When rhombohedral Al2BiLaO6 (R32) (-4.5% biaxial strain in the (0001) plane, other dimensions held) is calculated with CHGNet 0.3.0+D3(BJ) (machine-learned potential), the E(ε) − E(0) is 63.75 meV/atom and the average in-plane normal stress (+ tensile, − compressive) is -24.77 GPa.
When hexagonal ordered Co2Si0.25Ge0.75 (P-6m2) is calculated with GGA-PBE, the calculated VBM–CBM gap is 0.0 eV.
We ran r²SCAN on rhombohedral TiWCSi (R3m) and found that its mean density of states in a window of roughly ±0.2 eV centred on EF is 0.686 states/eV per atom and its average Fermi velocity is 3.928 10⁵ m/s.
We ran PBE0@PBE on monoclinic SnZrPb2Se6 (Cm) and found that its calculated VBM–CBM gap is 2.0 eV.
When cubic SnAuCuPd (F-43m) (at 5 GPa) is calculated with GGA-PBE, the mean density of states in a window of roughly ±0.2 eV centred on EF is 0.382 states/eV per atom and the average Fermi velocity is 8.716 10⁵ m/s.
We ran PET-MAD-S 1.6 (machine-learned potential) on Pb2SSe (R-3m) (+4.5% biaxial strain in the (0001) plane, other dimensions held) (remark: without LO-TO splitting) and found that its maximum zone-center phonon frequency (no LO-TO splitting) is 168 cm-1.
We ran GGA-PBE on tetragonal Fe4RuB2P (I4/mcm) and found that its cell parameter a is 5.551 Å and its c-axis lattice parameter is 10.42 Å.
When cubic TiHfMgBaO6 (F-43m) is calculated with GGA-PBEsol, the formation energy per atom is -3.0 eV/atom.
We ran GGA-PBE on Ag3Cu3Sn2 (Pmm2) (+2.25% shear strain between [010] and [100]) and found that its nearest-neighbor distance averaged over all atoms is 2.787 Å, its shortest Cu–X distance (X in the first shell) is 2.716 Å and its distance from copper to the furthest atom in its first coordination sphere is 3.222 Å.
When monoclinic ordered TiSi0.75Ge0.25 (P2/m) is calculated with GGA-PBE, the mean atomic volume is 15 Å3/atom.
When orthorhombic Al2Cr2Y2O9 (Pbam) is calculated with PBE+U, the formation energy per atom is -3.2 eV/atom.
When trigonal ordered Hg0.5Mg0.5S (P3m1) is calculated with rSCAN, the mean atomic volume is 24 Å3/atom.